Calculated properties

TaW (space group Fd-3m), (311) surface, 3.9 Å film by r2SCAN meta-GGA => surface energy γ 3.40 J/m2
fergusonite gadolinium niobate, (010) facet, 5.5 Å film by DFT (PBEsol) => surface energy γ 1.21 J/m2
RbNa₂Bi (space group Fm3̄m), (110) facet, 14.1 Å film by HISS (remark: doubtful: it includes the strain energy of another functional's geometry) => surface energy γ 0.31 J/m2
Fe5Si (space group P-3m1), (10-10) surface, 10.2 Å film by DFT (PBEsol) => surface energy γ 3.03 J/m2
RuNi₂Cu₂ (space group R3̄m), (112̄0) facet, 6.4 Å film by PBEsol+SOC => surface energy γ 2.45 J/m2
Sr₂Ag₂Ge (space group C2/c), (010) facet, 11.9 Å film by PET-OMat-S (machine-learned potential) => surface energy γ 0.55 J/m2
Fe₂NiGa (space group I4/mmm), (100) facet, 5.2 Å film by DFT-LDA (remark: doubtful: it includes the strain energy of another functional's geometry) => surface energy γ 2.83 J/m2
ordered Ge₀.₅Si₀.₅O₂ (space group P2₁/c), (001) facet, 7.0 Å film by SevenNet-l3i5+D3(BJ) (machine-learned potential) => surface energy γ 1.91 J/m2
NbPd₂ (space group I4/mmm), (110) facet, 9.4 Å film by SevenNet-l3i5 (machine-learned potential) => surface energy γ 1.26 J/m2
CdSnO₂ (space group P2₁/m), (110) facet, 8.3 Å film by BEEF-vdW (remark: doubtful: it includes the strain energy of another functional's geometry) => surface energy γ 0.25 J/m2
Zr₂TaRh (space group P4/mmm), (110) facet, 7.0 Å film by r²SCAN+rVV10 => surface energy γ 2.30 J/m2
Zr2Ni4ZnAl (space group P-3m1), (10-10) surface, 3.5 Å film by MS-B86bl (remark: doubtful: it includes the strain energy of another functional's geometry) => surface energy γ 2.46 J/m2
BaPd₄Ge₄ (space group I4/m), (001) facet, 9.5 Å film by SCAN+rVV10 (remark: doubtful: it includes the strain energy of another functional's geometry) => surface energy γ 0.95 J/m2
CsHO (space group Pnma), (100) facet, 8.8 Å film by HSE06 hybrid DFT => surface energy γ 0.18 J/m2
Ti₂Ni₂Ga (space group P4/mbm), (101) facet, 9.6 Å film by DFT (PBEsol) => surface energy γ 2.22 J/m2
L12 NbRh₃, (111) facet, 11.1 Å film by r2SCAN meta-GGA => surface energy γ 2.54 J/m2
VNiGa (space group I4mm), (110) surface, 7.5 Å film by r²SCAN+rVV10 => surface energy γ 2.22 J/m2
Heusler HfPd2Sn (space group Fm-3m), (110) surface, 4.6 Å film by DFT (PBEsol) => surface energy γ 1.45 J/m2
Ir₃Zn (space group Imm2), (100) facet, 6.8 Å film by DFT (PBEsol) => surface energy γ 2.94 J/m2
Tl₂ZnSnSe₄ (space group I4̄2m), (100) facet, 8.0 Å film by HSE06 hybrid DFT => surface energy γ 0.13 J/m2
LaRhSb₂ (space group P4/nmm), (101) facet, 12.0 Å film by MACE-MPA-0 (machine-learned potential) => surface energy γ 0.57 J/m2
Ta₃Nb₄Rh (space group P4/mmm), (110) facet, 6.9 Å film by DFT (PBEsol) => surface energy γ 2.55 J/m2
KAuO2 (space group Cmcm), (100) surface, 10.8 Å film by PET-OMat-S (machine-learned potential) => surface energy γ 0.18 J/m2
Y₄Ag₂ZnAl (space group R3̄m), (101̄0) facet, 5.8 Å film by BEEF-vdW (remark: doubtful: it includes the strain energy of another functional's geometry) => surface energy γ 1.20 J/m2